Calculated properties

According to DFT (PBEsol), the (100) facet of Na₂CdSiSe₄ (I4̄) (16.7 Å thick) has a mean distance to the nearest neighbour of 2.463 Å, a distance between the film's outermost nuclei of 16.08 Å and a shortest distance between two atoms of 2.218 Å.
According to r²SCAN+rVV10, Ag substituting for Fe in L10 NiFe (P4/mmm) (1 in 16) has a density of states within about 0.4 eV of the Fermi level of 0.630 states/eV per atom, a spin polarisation near the Fermi level of -58.42 %, a net spin moment of the cell of 54.02 μB and a largest spin moment on one atom of 3.041 μB.
At the hybrid DFT (HSE06) level, the (100) facet of Sr₂CuO₂ClI (I4mm) (5.9 Å thick) shows a density of states within about 0.2 eV of the Fermi level of 0.160 states/eV per atom.
According to DFT (PBEsol), PdCuSn (P4/nmm) (remark: doubtful) has a density of states within about 0.4 eV of the Fermi level of 0.452 states/eV per atom.
According to MACE-MPA-0 (machine-learned potential), the neutral point defect Vac(Ti) (site 3 of 5) in ordered Hf₀.₅Ti₂.₅VN₂ (Pm) (vs. pure elements, 36 atoms/cell) has a defect formation energy of 3.4 eV.
According to DFT (PBEsol), the neutral point defect V(La) (next to 1 As, 2 S and 3 Se) in La₈AsSe₄S₃ (R3̄m) (vs. pure elements, 32 atoms/cell) has a defect formation energy of 3.0 eV.
According to DFT (PBEsol), MgGa2GeN4 (Pmm2) has a volume of 12 Å³ per atom.
At the DFT (r2SCAN) level, IrInO₄ (P2₁/c) shows a volume of 12 Å³ per atom.